We ran r2SCAN+rVV10 on near-interfacial V_O in an amorphous Al₂O₃/SiO₂ bilayer, both layers amorphous (5.2 Å into the amorphous Al2O3 from interface 1, total charge 0, reaction: among the atoms of the O vacancy + H2, a step that breaks Al-O, Al-H, Al-H, Al-O, Al-H and Al-O and forms Al-O, Al-O, Al-O and Al-H) (remark: one path at one site in one model; a more direct path may be much lower; more than one step, with one saddle converged; not checked against measurements) and found that its apparent activation energy relative to the separated neutral site and gas-phase H₂ is -0.55 eV.